When a neutral Ge vacancy (site 2 of 2) in CsRbGe2Br6 (Pm) (30-atom cell) is calculated with r2SCAN0, the theoretical energy gap between occupied and unoccupied states is 2.876 eV.
We ran PBEsol on substitutional O on the N site (ON) in Ga2NP (P-4m2) (substitution level 1/8) and found that its theoretical energy gap between occupied and unoccupied states is 0.000 eV.
We ran LDA on ordered In0.5Ga0.5Se0.5Te0.5 (P3m1) and found that its theoretical energy gap between occupied and unoccupied states is 0.024 eV.
When a neutral Al vacancy (VAl) (site 1 of 2) in Al2BAs3 (P3m1) (24-atom host supercell) is calculated with PBEsol, the theoretical energy gap between occupied and unoccupied states is 0.000 eV.
We ran PBE on substitutional Y on the Sr site (YSr) in SrCaSn (Pnma) (x_Y = 12.5%) and found that its theoretical energy gap between occupied and unoccupied states is 0.000 eV.
When a neutral As vacancy in B2SbAs (P-4m2) (32-atom cell) is calculated with PBE, the theoretical energy gap between occupied and unoccupied states is 0.000 eV.
When substitutional N on the O site (NO) (next to 2 Ga and 2 In) in InGaO3 (R32) (x_N = 16.7%) is calculated with PBE0@PBE, the theoretical energy gap between occupied and unoccupied states is 2.079 eV, the total spin moment ms of the cell is 1 μ_B and the largest on-site spin moment is 0.261 μ_B.
We ran vdW-DF2 on substitutional Hg on the In site (HgIn) in ordered In0.25Al0.75As0.25Sb0.75 (R3m) (substitution level 1/4) and found that its theoretical energy gap between occupied and unoccupied states is 0.000 eV.
We ran r2SCAN on a neutral As-on-Ga antisite (site 1 of 2) in Ga3AlAs4 (Amm2) (32-atom cell) and found that its theoretical energy gap between occupied and unoccupied states is 0.000 eV.
When a neutral Co self-interstitial (Co_i) in skutterudite CoAs3 (32-atom host supercell) is calculated with PBE, the theoretical energy gap between occupied and unoccupied states is 0.000 eV.
We ran PBE0 on a neutral Pb vacancy (VPb) (site 2 of 3) in PbSiC2 (P3m1) (36-atom host supercell) (remark: doubtful: the moment doesn't fit the electron count, so bands are partly filled on this k-mesh) and found that its theoretical energy gap between occupied and unoccupied states is 0.000 eV, its total spin moment ms of the cell is 3 μ_B and its largest on-site spin moment is 0.399 μ_B.
We ran PBE+D3 on neutral antisite P on the In sublattice (PIn) (next to 3 As and 1 P) in In6PAs5 (C222) (24-atom host supercell) and found that its theoretical energy gap between occupied and unoccupied states is 0.000 eV.
When substitutional In on the Ge site (InGe) (next to 3 Ge and 1 Si) in ordered Ge0.75Si0.25 (P2/m) (substitution level 1/24) is calculated with LDA, the theoretical energy gap between occupied and unoccupied states is 0.000 eV.
We ran r2SCAN+rVV10 on a neutral Te vacancy (site 4 of 5) in Ge2Sb2Te5 (Cm) (36-atom cell) and found that its theoretical energy gap between occupied and unoccupied states is 0.000 eV.
We ran PBE on a neutral Sn vacancy in beta-Sn3N4 (P63/m) (28-atom cell) and found that its theoretical energy gap between occupied and unoccupied states is 0.000 eV.
When Cu substituting for Mg in antifluorite Mg2Ge (Fm-3m) (1 in 32) is calculated with LDA, the theoretical energy gap between occupied and unoccupied states is 0.000 eV.